Task: estimate the r²SCAN+rVV10 result for the monoclinic ZnV2O6(201)/orthorhombic SiS2(100) interface.
Answer: work of separation (WoS) 0.24 J/m^2, shortest interatomic distance across the interface 1.73 Å and interface dipole barrier 0.32 eV

Task: estimate the r²SCAN+rVV10 result for the β-BiF3(101)/rhombohedral InSe(0001) interface.
Answer: work of separation (WoS) 0.29 J/m^2, shortest interatomic distance across the interface 2.90 Å and interface dipole barrier 0.41 eV

Task: estimate the r²SCAN+rVV10 result for the orthorhombic VB(001)/orthorhombic GeS(100) interface (remark: this method failed a lab check: work of separation).
Answer: work of separation (WoS) 2.11 J/m^2

Q: What does r²SCAN+rVV10 give for the orthorhombic Nb2B3(010)/cubic AlP(110) interface (remark: this method failed a lab check: work of separation)?
A: The work of separation (WoS) is 2.79 J/m^2.

Task: estimate the r²SCAN+rVV10 result for F-43m SiC(111)B on I41/a SrAu2O4(100).
Answer: work of separation (WoS) 5.34 J/m^2, shortest interatomic distance across the interface 1.44 Å and interface dipole barrier 0.16 eV

Q: What does r²SCAN+rVV10 give for the D019 Ti3Al(0001)/tetragonal Pd4S(100) interface?
A: The work of separation (WoS) is 5.09 J/m^2, the shortest interatomic distance across the interface is 2.51 Å and the contact potential difference is -0.54 eV.

Q: What does r²SCAN+rVV10 give for P21/m MoTe2(001) on P4/nmm HfSiS(001)?
A: The work of separation (WoS) is 0.30 J/m^2, the shortest interatomic distance across the interface is 3.45 Å and the contact potential difference is -0.18 eV.

Q: What does r²SCAN+rVV10 give for the tetragonal AgInS2(110)/tetragonal AlInAs2(112) [zincblende (110)] interface, lattice match 2?
A: The interfacial separation energy per unit area is 1.38 J/m^2, the shortest interatomic distance across the interface is 2.28 Å and the interface dipole potential step is 0.21 eV.